DFT results

Within DFT (LDA), antipolar orthorhombic (Pbca) HfO2 with La on 6.25% of the cation sites and compensating vacancies on 1.56% of the O sites (clamped to the polar phase's (001) plane at +2% biaxial strain, in its own lowest orientation, one quasi-random Hf30La2O63 cell) (remark: not checked against measurements) is found to have an energy relative to the polar Pca21 film of -22.6 meV per formula unit.
Within DFT-PBEsol, Sr-doped, O-deficient tetragonal Hf0.5Zr0.5O2 (P42/nmc) with Sr on 3.12% of cation sites and compensating vacancies on 1.56% of O sites (Zr16Hf15SrO63 SQS supercell, one configuration, matched to the polar phase's (001) plane at -2% biaxial strain, own lowest-energy orientation) (remark: the same calculation in r2SCAN+rVV10 missed its lab check) is found to have an energy relative to the polar Pca21 film of 30.9 meV per formula unit.